Calculated properties

We ran r2SCAN+rVV10 on polar o-Hf0.5Zr0.5O2 with 3.12% of the cations replaced by Ca and 1.56% of the O sites left vacant as compensation ((111) film, in-plane biaxial strain -1%, a single quasi-random Zr16Hf15CaO63 configuration) and found that its average Bader charge of Ca is 1.58 e, its average Bader charge of Hf is 2.72 e, its average Bader charge of Zr is 2.69 e and its average Bader charge of O is -1.36 e.

We ran r2SCAN+rVV10 on polar o-ZrO2 with 3.12% of the cations replaced by Ca and 1.56% of the O sites left vacant as compensation ((001) film, in-plane biaxial strain 0%, a single quasi-random Zr31CaO63 configuration) and found that its average Bader charge of Ca is 1.58 e, its average Bader charge of Zr is 2.69 e and its average Bader charge of O is -1.35 e.

We ran r2SCAN+rVV10 on Pca2_1 HfO2:Ca with 3.12% Ca on the cation sublattice and 1.56% compensating plus 1.56% uncompensated V_O on the O sublattice (unstressed, disorder represented by a single Hf31CaO62 quasirandom cell) and found that its average Bader charge of Ca is 1.58 e, its average Bader charge of Hf is 2.69 e and its average Bader charge of O is -1.37 e.